Simulation summary

Formula; Case; Method; Remark; Result
a-HfO2 (6.7 OH/nm²); reaction OH* + PhPO3H2 → C6H6O3P* + H2O (PhPO3H2 = phenylphosphonic acid), cell footprint 1.19 nm²; HSE06-D3(BJ)//r2SCAN+rVV10; "not checked against measurements; one patch of a glass that a learned potential made"; "energy of the adsorbed products relative to the separated reactants -2.43 eV; reaction energy including product desorption, relative to the separated reactants, with the surface annealed -1.26 eV"
pristine Mo(110); "reaction [C2H3N3]* + Mo(CO)6 → [C2H3N3]Mo(CO)5* + CO at a full inhibitor layer of 1,2,4-triazole (bound by triazole → C2H3N3*; 2.6 per nm²), cell footprint 1.54 nm²"; rev-vdW-DF2//r2SCAN+rVV10; not checked against measurements; "energy of the adsorbed products relative to the separated reactants -1.34 eV; reaction energy between isolated reactants and isolated products 0.15 eV"
a-MoO3 with 4.1 OH/nm² (Mo native oxide model); "reaction O-H* + Ru(tmm)(CO)3 → O-Ru(CO)3(tmm·H)* (Ru(tmm)(CO)3 = tricarbonyl(trimethylenemethane)ruthenium) at a full inhibitor layer of 3-hexyne (bound by hexyne + H* → C6H11*; 2.7 per nm²), less one molecule per cell,, cell footprint 1.46 nm²"; r2SCAN+rVV10; "not checked against measurements; a surface atom is drawn up, over an unknown barrier; one patch of a glass that a learned potential made"; energy of the adsorbed products relative to the separated reactants -0.35 eV
decomposition of surface-bound H2O to surface-bound OH and H on Ru(0001) with 11.8 coadsorbed O atoms per nm²; 1.02 nm² of surface per periodic cell; r2SCAN+rVV10//rev-vdW-DF2; "not checked against measurements; the layer rearranges into a higher form than its reference, and a lower one may exist"; reaction energy with each species adsorbed separately 0.59 eV
amorphous SiO2 with 4.1 OH per nm²; "reaction O-H* + O-HfI3* → (O)2HfI2* + HI (later ligand exchange; following O-H* + HfI4 → O-HfI3* + HI; the grafted Hf is bonded to one O and one OH of the surface), 1.45 nm² cell"; rev-vdW-DF2//r2SCAN+rVV10; "not checked against measurements; one patch of a glass that a learned potential made"; "E_rxn to fully separated products 0.57 eV; reaction energy to separated products at the most favourable site found 0.44 eV; energy of reaction to the adsorbed products (desorption not included) 0.20 eV; energy cost of desorbing the gaseous product from the surface 0.36 eV"
surface reaction NiO(acac)(ads) → Ni(acac)(ads) + O(ads) on Ni(111); acac: acetylacetonate; optB88-vdW//rev-vdW-DF2; this method puts whole depositions too far uphill; reaction energy with each species adsorbed separately 0.06 eV
reaction Ti(N(CH3)2)(Cp)* → Ti(Cp)* + N(CH3)2* on Si-terminated C54-TiSi2(111); -; optB88-vdW//rev-vdW-DF2; this method puts whole depositions too far uphill; reaction energy with each species adsorbed separately -0.40 eV
reaction Ir(C2H4)2(Cp)* → Ir(C2H4)2* + (Cp)* on Ir(211); -; RPBE//rev-vdW-DF2; this method puts whole depositions too far uphill; reaction energy with each species adsorbed separately -2.45 eV
2×1-reconstructed Ge(001), otherwise H-terminated; reaction GaCl3(g) → GaCl2* + Cl* (dissociative adsorption) at the two atoms of one dimer (bare Ge and bare Ge), cell cross-section 2.56 nm² parallel to the surface; r2SCAN+rVV10; not checked against measurements; energy of the product at the best site found, relative to the separated reactants -2.10 eV
C2H2* dissociation to CHC* + H* on the TiN(100) surface exposing both N and Ti; -; rev-vdW-DF2; not checked against measurements; reaction energy with each species adsorbed separately 0.50 eV
the reaction CH3OH* → CH3* + OH* on Al-terminated Al3Ta(110); -; rev-vdW-DF2; not checked against measurements; reaction energy with each species adsorbed separately -1.57 eV
Si(100)(2×1)-H, one H atop each dimer atom; "etch step (*O)2(*SiH)SiH + F2(g) → (*O)2SiHF + *SiHF (F2 breaking the Si-Si dimer bond; O inserted in two of its back bonds), simulation cell with a 1.18 nm² cross-section parallel to the surface"; r2SCAN+rVV10; not checked against measurements; "ΔE_rxn (separated reactants → product) -8.72 eV; lowest reaction energy found among the sites, separated reactants to product -8.77 eV"
amorphous Si3N4 with surface densities of 4.3 NH2 and 4.3 NH per nm²; "reaction [C5H7O2]* + Hf(NO3)4 → NO3* + [C5H7O2]Hf(NO3)3 at a full inhibitor layer of acetylacetone (enol) (bound by Hacac + NH2* → C5H7O2* + NH3; 3.4 per nm²), less one molecule per cell,, cell footprint 1.16 nm²"; r2SCAN+rVV10; "not checked against measurements; its edge-sharing tetrahedra may be unusually reactive; one patch of a glass that a learned potential made; the slab has a lower form"; energy of the adsorbed products relative to the separated reactants -1.58 eV
surface reaction Mo(CO)6(ad) → Mo(CO)5(ad) + CO(ad) on Si-terminated MoSi2(10-11) (hexagonal phase); -; optB88-vdW//rev-vdW-DF2; "this method puts whole depositions too far uphill; the surface itself rearranges"; reaction energy with each species adsorbed separately -1.41 eV
MoO2Cl2(a) + Si(a) → MoO2Cl(a) + SiCl(a) on Mo5Si3(110) (Si-terminated); -; optB88-vdW//rev-vdW-DF2; this method puts whole depositions too far uphill; reaction energy with each species adsorbed separately -0.73 eV
reaction Rh(acac)(CO)* → Rh(CO)* + acac* on Al/Rh-terminated RhAl(110); acac: acetylacetonate; RPBE//rev-vdW-DF2; this method puts whole depositions too far uphill; reaction energy with each species adsorbed separately 0.38 eV
bare Pt(111); "reaction MoO2Cl2 → MoO2Cl* + Cl* at a full inhibitor layer of bis(dimethylamino)dimethylsilane (bound by SiMe2(NMe2)2 → SiC6H17N2* + ½ H2; 1.2 per nm²), 1.67 nm² cell"; optB88-vdW//r2SCAN+rVV10; not checked against measurements; energy of the adsorbed products relative to the separated reactants -2.10 eV
hydroxylated bixbyite In2O3(111), with 3.4 bridging OH per nm²; etch step HCl(g) → Cl (on 1 In) + H (on 1 O) (HCl splitting its H-Cl bond, starting over In and O), 1.78 nm² cell; HSE06-D3(BJ)//r2SCAN+rVV10; not checked against measurements; ΔE (separated reactants → product) -2.03 eV
bare W(110); "reaction [C2H5O]* + MoCl5 → Cl* + [C2H5O]MoCl4 at a full inhibitor layer of ethanol (bound by EtOH → C2H5O* + ½ H2; 6.7 per nm²), 1.48 nm² cell"; optB88-vdW//r2SCAN+rVV10; "not checked against measurements; other bonds change too"; energy of the adsorbed products relative to the separated reactants -1.81 eV
the reaction CH2CCHCCH* → CH2CCHC* + CH* on Ni/Si-terminated NiSi(010) (axes b < a < c); -; RPBE//rev-vdW-DF2; not checked against measurements; reaction energy with each species adsorbed separately 0.20 eV
surface reaction MoO(NH3)Cl2(ads) → MoOCl2(ads) + NH3(ads) on Mo/N-terminated β-Mo2N(001); -; rev-vdW-DF2; "this method puts whole depositions too far uphill; the program warned about an electronic state"; reaction energy with each species adsorbed separately -0.03 eV
CNH* dissociation into NH* and C* on Co(0001); -; optB88-vdW//rev-vdW-DF2; not checked against measurements; reaction energy with each species adsorbed separately -0.23 eV
borosilicate glass with four B to 15 Si (modelled as Si30B8O72); reaction Si-O + HF → Si-F + H-O of one molecule with one Si-O bond, mean over 3 typical bonds; r2SCAN+rVV10; "this method missed its lab check on reaction energies; the glass is a bond-switching model"; reaction energy relative to the gas-phase molecule and the pristine glass (negative = exothermic) 0.08 eV
reaction acac* → CH3CCHC(CH3)O* + O* on Al-terminated RuAl(100); acac: acetylacetonate; r2SCAN+rVV10//rev-vdW-DF2; not checked against measurements; reaction energy with each species adsorbed separately 0.04 eV
surface reaction NH2(a) → NH(a) + H(a) on the N termination of ε-TaN(10-11); -; rev-vdW-DF2; not checked against measurements; reaction energy with each species adsorbed separately -0.64 eV
reaction AlCl* → Al* + Cl* on Al-terminated θ-CuAl2(001); -; r2SCAN+rVV10//rev-vdW-DF2; this method puts whole depositions too far uphill; reaction energy with each species adsorbed separately -0.25 eV
the reaction RhO(acac)* → RhO* + acac* on Rh(211); acac: acetylacetonate; optB88-vdW//rev-vdW-DF2; this method puts whole depositions too far uphill; reaction energy with each species adsorbed separately -0.16 eV
reaction W(N(CH3)2)* → W(CH3NCH2)* + H* on Si-terminated tetragonal WSi2(112); -; rev-vdW-DF2; this method puts whole depositions too far uphill; reaction energy with each species adsorbed separately -0.13 eV
Cu(CH3C(O)CHC(CH2)O)(acac)(ads) → Cu(acac)(ads) + CH3C(O)CHC(CH2)O(ads) on Cu(111); acac: acetylacetonate; optB88-vdW//rev-vdW-DF2; this method puts whole depositions too far uphill; reaction energy with each species adsorbed separately 0.31 eV